First-principles data

Compound & Space group & System & Method & Remark & Result \\
\hline
non-crystalline In₂O₃ & - & O atom (bonded to 4 In; 3.68 Å from the defect) at interstitial H (charge +1; as a hydroxyl; nearest metals In at 2.5 Å, In at 2.5 Å, In at 2.6 Å, In at 2.7 Å and In at 2.8 Å) & r2SCAN & such values missed their lab check; a learned potential made the glass & ¹⁷O NMR quadrupolar coupling parameter C_Q -2.23 MHz; electric field gradient asymmetry parameter 0.73 \\
AlCl₃ on clean Ti(0001) & - & adsorbed without dissociation, 0.84/nm² & vdW-DF2 & may include a change of the slab's magnetic state; at best metastable, as a reacted form is lower in r2SCAN+rVV10 & shortest adsorbate–surface Al–Ti distance 2.54 Å \\
amorphous In-Ga-Zn oxide (In:Ga:Zn = 1:3:2) & - & O atom (bonded to 1 In, 1 Ga and 1 Zn; 3.87 Å from the defect) at interstitial H (charge -1; as H on metal; nearest metals In at 1.8 Å, Zn at 2.0 Å, In at 2.8 Å, Ga at 2.9 Å and Zn at 3.2 Å) & LAK on r²SCAN geometries & such values missed their lab check; a learned potential made the glass; usually not the lowest form at this charge & ¹⁷O NMR quadrupolar coupling parameter C_Q 3.37 MHz \\
monoclinic WO₃ & P2₁/c, #14 & interstitial boron (Bᵢ), μ_i = μ_i(pure element) for every species & HSE06 & a lower state may be missing; not converged with the cell's size; not checked against measurements & formation energy at the VBM for charge state +2 -8.35 eV \\
4H-SiC & P63mc & interstitial C next to interstitial H, 4H polytype, charge 0, Cs symmetry, local vibrational mode: the highest of 7, mainly a stretch of C-H & RPBE at r²SCAN's lattice & - & harmonic frequency 2817 cm-1 \\
Ta on Mo's site beside O on S's site in free-standing monolayer 2H-MoS2 & - & - & HSE06 & such sites, shapes and spins missed their lab check & O–Ta bond length to the nearest neighbor (q = -1) 2.04 Å; O Bader charge, charge state -1 -1.14 e \\
methylated amorphous SiO₂ with 2.8 Si-CH₃/nm² and 1.4 OH/nm² (model of SiOCH) & - & reaction O-H* + Ta(NtBu)(NMe2)3 → O-Ta(NHtBu)(NMe2)3* (Ta(NtBu)(NMe2)3 = (tert-butylimido)tris(dimethylamido)tantalum) at a full inhibitor layer of (dimethylamino)trimethylsilane (bound by SiMe3(NMe2) + H* → SiC3H9* + C2H7N; 0.7 per nm²), 1.45 nm² supercell & HSE06-D3(BJ)//r²SCAN+rVV10 & not checked against measurements; one patch of a glass that a learned potential made; the slab may have a lower form & apparent activation energy relative to the separated reactants 0.02 eV; activation energy E_a referenced to the adsorbed state 1.11 eV; ΔE‡ shift of the TS level by the inhibitor (inhibited − uninhibited, best site on each) 0.85 eV; E(adsorbed products) − E(separated reactants) -1.44 eV \\
gas-phase dissociation RhCp(C2H4)(CO)⁺ → Rh(C2H4)(CO)⁺ + Cp & - & - & ωB97M-V//ωB97X-D3(BJ) & not checked against measurements; a ground state's spin is unsure & ΔE of dissociation at 0 K 3.73 eV \\